[r2SCAN+SOC] Sc6MoAs2 (10-10) surface (P-62m, No. 189), thickness t = 18.8 Å: DOS within ~0.2 eV of E_F = 0.703 states/eV per atom
[PBEsol+SOC] ScCr2Te4 (C2/m, No. 12): DOS within ~0.2 eV of E_F = 0.543 states/eV per atom, largest local spin magnetic moment μ_spin = 3.177 μ_B, maximum absolute site-resolved orbital moment m_orb = 0.026 μ_B
[HISS] HfNi2Si2 (P4/nmm): DOS within ~0.2 eV of E_F = 0.277 states/eV per atom
[DFT-PBEsol] Cr2Fe5 (I4/mmm, No. 139): DOS within ~0.2 eV of E_F = 0.912 states/eV per atom, spin polarization near the Fermi level = 22.95 %, largest local spin magnetic moment μ_spin = 2.338 μ_B
[WC] Co5Pd (110) surface (P4/mmm, No. 123), thickness t = 5.4 Å: DOS within ~0.2 eV of E_F = 1.429 states/eV per atom, spin polarization near the Fermi level = -73.26 %, largest local spin magnetic moment μ_spin = 1.931 μ_B
[DFT-HSE06] MnCoAlB2 (Amm2), (010) surface, 7.2 Å film: DOS within ~0.2 eV of E_F = 0.193 states/eV per atom, spin polarization near the Fermi level = 0.86 %, largest local spin magnetic moment μ_spin = 3.422 μ_B
[DFT-PBEsol] Ca2RuZn6 (0001) surface (P-3m1, No. 164), thickness t = 17.4 Å: DOS within ~0.2 eV of E_F = 0.492 states/eV per atom
[DFT-HSE06] Pt5PdCu6 (001) surface (P2/m, No. 10), thickness t = 6.5 Å: DOS within ~0.2 eV of E_F = 0.373 states/eV per atom
[DFT (LDA)] Ca4PdAg (P4/mcc), (110) surface, 10.4 Å film: DOS within ~0.2 eV of E_F = 0.494 states/eV per atom
[DFT-PBEsol] Nb2Mo (I4/mmm, No. 139): DOS within ~0.2 eV of E_F = 0.884 states/eV per atom, average electron speed at the Fermi level = 5.510 10⁵ m/s
[DFT-HSE06] GdCr2Si2 (I4/mmm, No. 139): DOS within ~0.2 eV of E_F = 0.306 states/eV per atom, spin polarization near the Fermi level = -3.50 %, largest local spin magnetic moment μ_spin = 7.028 μ_B
[r2SCAN+SOC] SrRhAs (001) surface (P213, No. 198), thickness t = 6.5 Å: DOS within ~0.2 eV of E_F = 0.593 states/eV per atom
[DFT-r2SCAN] CaAuCuGe2 (I-4m2), (100) surface, 8.5 Å film (remark: doubtful): DOS within ~0.2 eV of E_F = 0.380 states/eV per atom
[DFT-PBEsol] W5Mo7 (100) surface (C2/m, No. 12), thickness t = 6.7 Å (remark: doubtful): DOS within ~0.2 eV of E_F = 0.829 states/eV per atom
[DFT-PBEsol] monoclinic wolframite-type CuWO4 (P2/c), (010) surface, 16.6 Å film (remark: not the ground state; doubtful: two programs disagree under PBEsol): DOS within ~0.2 eV of E_F = 0.356 states/eV per atom, spin polarization near the Fermi level = -62.00 %, largest local spin magnetic moment μ_spin = 0.648 μ_B
[r2SCAN+SOC] Heusler ThAu2In (remark: doubtful): DOS within ~0.2 eV of E_F = 0.420 states/eV per atom, average electron speed at the Fermi level = 8.648 10⁵ m/s
[DFT-HSE06] HfTiN (11-20) surface (P3m1, No. 156), thickness t = 9.3 Å: DOS within ~0.2 eV of E_F = 0.439 states/eV per atom
[DFT-HSE06] ZnSn4 (110) surface (Ccce, No. 68), thickness t = 11.3 Å: DOS within ~0.2 eV of E_F = 0.333 states/eV per atom
[rev-vdW-DF2] BaSbAs (11-20) surface (P3m1, No. 156), thickness t = 12.0 Å: DOS within ~0.2 eV of E_F = 0.355 states/eV per atom
[PBEsol+SOC] PuMn2Si2 (100) surface (I4/mmm, No. 139), thickness t = 3.8 Å (remark: doubtful): DOS within ~0.2 eV of E_F = 1.183 states/eV per atom, largest local spin magnetic moment μ_spin = 2.067 μ_B, maximum absolute site-resolved orbital moment m_orb = 0.674 μ_B
[DFT-r2SCAN] Ta3W2Mo3 (Immm), (100) surface, 8.0 Å film: DOS within ~0.2 eV of E_F = 0.785 states/eV per atom
[DFT-HSE06] CsCl-type GdAl (110) surface, thickness t = 7.6 Å: DOS within ~0.2 eV of E_F = 0.407 states/eV per atom, spin polarization near the Fermi level = 35.98 %, largest local spin magnetic moment μ_spin = 7.105 μ_B
[HISS] Nb5In (101) surface (P4/mmm, No. 123), thickness t = 9.6 Å: DOS within ~0.2 eV of E_F = 0.471 states/eV per atom
[WC] Y2Nb2C3 (C2/m), (110) surface, 9.7 Å film: DOS within ~0.2 eV of E_F = 0.521 states/eV per atom
[r2SCAN+D3(BJ)] BaCu2P2 (P4/nmm, No. 129): DOS within ~0.2 eV of E_F = 0.382 states/eV per atom
[DFT-PBEsol] V7Co (100) surface (I4/mmm, No. 139), thickness t = 6.2 Å: DOS within ~0.2 eV of E_F = 1.352 states/eV per atom
[DFT-PBEsol] Ru4PdSi5 (110) surface (P4/mmm, No. 123), thickness t = 8.2 Å: DOS within ~0.2 eV of E_F = 0.420 states/eV per atom
[DFT (LDA)] YRuCo2Ga4 (10-10) surface (R-3m, No. 166), thickness t = 3.5 Å: DOS within ~0.2 eV of E_F = 0.980 states/eV per atom, spin polarization near the Fermi level = -37.61 %, largest local spin magnetic moment μ_spin = 1.054 μ_B
[DFT-r2SCAN] WRu3 (I4/mmm): DOS within ~0.2 eV of E_F = 0.804 states/eV per atom, average electron speed at the Fermi level = 5.146 10⁵ m/s
[r2SCAN+rVV10] Fe8Zn (100) surface (I4/mmm, No. 139), thickness t = 8.4 Å: DOS within ~0.2 eV of E_F = 0.651 states/eV per atom, spin polarization near the Fermi level = -58.29 %, largest local spin magnetic moment μ_spin = 3.189 μ_B
[DFT-r2SCAN] InSb2Te4 (R-3m, No. 166), two-dimensional crystal, 2-layer: DOS within ~0.2 eV of E_F = 0.430 states/eV per atom
[DFT-HSE06] Ta2Mo2C3 (001) surface (C2/m, No. 12), thickness t = 10.4 Å: DOS within ~0.2 eV of E_F = 0.245 states/eV per atom